Simulation summary

| Formula | Space group | Case | Method | Remark | Result |
|---|---|---|---|---|---|
| polar orthorhombic (Pca21) HfO2 | - | (001) film at +1% biaxial strain, lowest unconstrained path found for polarization reversal in 32 formula units | HSE06 on r2SCAN+rVV10 geometries | - | calculated electronic band gap (at the transition state) 6.16 eV |
| orthorhombic dinickel silicide | Pnma, no. 62 | interstitial F (F_i) diffusion, along [010], the fastest diffusion direction, p(HF) = p(H2) = 1 bar, assuming a dilute solution and no compound formation | r2SCAN + harmonic transition-state theory | not checked against measurements | log10 permeability in atoms/(m·s) at 100 °C -39.3; log10 permeability in atoms/(m·s) at 400 °C -14.1; log10 permeability in atoms/(m·s) at 800 °C -2.3 |
| pristine TiN(100) | - | reaction Mo(C6H6)2 → C12H11Mo* + H* (by C-H scission, on the surface's metal atoms) at a full inhibitor layer of aniline (bound by aniline → C6H6N* + ½ H2; 4.5 per nm²), less one molecule per cell,, 1.78 nm² of surface per supercell | optB88-vdW//r2SCAN+rVV10 | not checked against measurements; a structure isn't fully relaxed; other bonds change too | transition-state energy referenced to the reactants at infinite separation 0.18 eV; ETS(inhibited) − ETS(uninhibited), each at its best site -0.13 eV; reaction energy to the adsorbed products, relative to the separated reactants 0.09 eV |
| amorphous InGaZnO4 (cooled at 3 K/ps) | - | Zn atom (bonded to 4 O; 2.41 Å from the defect) at an O vacancy holding two H (charge +2; as one H on metal and a hydroxyl; the missing O was bonded to 3 Ga; nearest metals Ga at 1.6 Å, Ga at 2.1 Å, Ga at 2.7 Å, Ga at 2.9 Å and In at 3.4 Å) | LAK on r2SCAN geometries | such values missed their lab check; a learned potential made the glass; includes a lasting rearrangement of the glass | QCC C_Q for Zn-67 20.8 MHz |